Calculated properties

[HSE06] hexagonal WO3 (P6/mmm), Ag substituting for W, 11.1% Ag: calculated energy gap between occupied and unoccupied states = 0.000 eV
[r²SCAN+D3(BJ)] KRhTe2 (P-3m1), (10-10) surface, 7.1 Å film: workfunction = 4.2 eV
[optB86b-vdW] YbOs2 (P63/mmc), Sr substituting for Yb, 1 in 12: DOS within ~0.4 eV of EF = 0.987 states/eV per atom
[HSE06] In2AsBi (I-42d): calculated bandgap = 0.0 eV
[TM] TaIrZn2 (I-4m2), neutral Ta antisite on the Ir site, 32-atom host supercell, chemical potentials taken from the elemental phases (remark: doubtful: it includes the strain energy of another functional's geometry): energy of formation = 3.1 eV
[r²SCAN] MgNi2Al (Fm-3m), (110) face, 8.3 Å thick film: surface formation energy = 1.5 J m⁻²
[PET-OMAD-S (machine-learned potential)] Zr2IrP (P21/m) (remark: without LO-TO splitting): maximum zone-center phonon frequency (no LO-TO splitting) = 311 cm⁻¹
[r²SCAN] Ti2GaC MAX phase, Mg at the Ti position, 1 out of 16: DOS within ~0.4 eV of EF = 0.391 states/eV per atom
[r²SCAN] ZrSn4S10, P at the S position (site 2 of 5) in a sheet, 1 out of 20: substitutional energy = 2.4 eV
[GGA-PBEsol] CaMgAl4 (F-43m), Sr substituting for Ca, 1 in 8 (remark: doubtful): DOS within ~0.4 eV of EF = 0.545 states/eV per atom
[WC] Pt2GaSi (P21/m), (001) face, 12.5 Å thick film: DOS within ~0.2 eV of EF = 0.319 states/eV per atom
[HSE06] ZnMn2Te4 (I41/amd): DOS within ~0.4 eV of EF = 0.314 states/eV per atom, spin polarization around the Fermi energy = 91.98 %, max. atomic spin moment ms = 4.441 μB